First-principles data

crystal, symmetry, theory, result
Fr2Ga2As2O, C2/m, r2SCAN+rVV10, mean Bader effective charge QB of Fr 0.76 e; mean Bader effective charge QB of Ga 0.98 e; mean Bader effective charge QB of As -1.06 e; mean Bader effective charge QB of O -1.36 e
Na₃Y₃PdO₈, #166, DFT-r2SCAN, mean Bader effective charge QB of Na 0.87 e; mean Bader effective charge QB of Y 2.17 e; mean Bader effective charge QB of Pd 1.38 e; mean Bader effective charge QB of O -1.31 e
BaLaAu, #63, DFT-r2SCAN, mean Bader effective charge QB of Ba 1.12 e; mean Bader effective charge QB of La 0.45 e; mean Bader effective charge QB of Au -1.57 e
CsSrScBr₆, #163, r2SCAN+rVV10, mean Bader effective charge QB of Cs 0.87 e; mean Bader effective charge QB of Sr 1.59 e; mean Bader effective charge QB of Sc 1.94 e; mean Bader effective charge QB of Br -0.73 e
NpBr₃Cl, #51, r2SCAN+rVV10, mean Bader effective charge QB of Np 2.16 e; mean Bader effective charge QB of Br -0.53 e; mean Bader effective charge QB of Cl -0.56 e
RbCuF3, I4/mcm, r2SCAN+U, mean Bader effective charge QB of Rb 0.91 e; mean Bader effective charge QB of Cu 1.42 e; mean Bader effective charge QB of F -0.78 e
Yb3Ni6Si2, Im-3m, DFT-r2SCAN, mean Bader effective charge QB of Yb 1.27 e; mean Bader effective charge QB of Ni -0.52 e; mean Bader effective charge QB of Si -0.29 e
Ba₂MgPd₄Ga₃, #115, DFT-r2SCAN, mean Bader effective charge QB of Ba 1.25 e; mean Bader effective charge QB of Mg 1.45 e; mean Bader effective charge QB of Pd -1.06 e; mean Bader effective charge QB of Ga 0.10 e
C₁₇H₁₈N₂O₃, #2, r2SCAN+rVV10, mean Bader effective charge QB of C 0.12 e; mean Bader effective charge QB of H 0.07 e; mean Bader effective charge QB of O -0.74 e; mean Bader effective charge QB of N -0.48 e
SiSe2F5, C2/m, r2SCAN+rVV10, mean Bader effective charge QB of Si 3.42 e; mean Bader effective charge QB of Se 0.44 e; mean Bader effective charge QB of F -0.86 e
NpO(AsO₄), #15, DFT-r2SCAN, mean Bader effective charge QB of Np 2.84 e; mean Bader effective charge QB of As 2.88 e; mean Bader effective charge QB of O -1.14 e
B19 TiPd, -, DFT-r2SCAN, mean Bader effective charge QB of Ti 1.28 e; mean Bader effective charge QB of Pd -1.28 e
Ta₆Rh₅Ir, #71, DFT-r2SCAN, mean Bader effective charge QB of Ta 1.12 e; mean Bader effective charge QB of Rh -1.05 e; mean Bader effective charge QB of Ir -1.48 e
FePdPt₂, #160, DFT-r2SCAN, mean Bader effective charge QB of Fe 0.72 e; mean Bader effective charge QB of Pd 0.02 e; mean Bader effective charge QB of Pt -0.37 e
Zn₄In₂Ga₅, #2, DFT-r2SCAN, mean Bader effective charge QB of Zn -0.07 e; mean Bader effective charge QB of In 0.30 e; mean Bader effective charge QB of Ga -0.06 e
C₁₂H₁₄F₃NO₄SSn, #2, r2SCAN+rVV10, mean Bader effective charge QB of N -1.33 e; mean Bader effective charge QB of H 0.03 e; mean Bader effective charge QB of Sn 1.44 e; mean Bader effective charge QB of C 0.28 e; mean Bader effective charge QB of O -1.36 e; mean Bader effective charge QB of S 3.47 e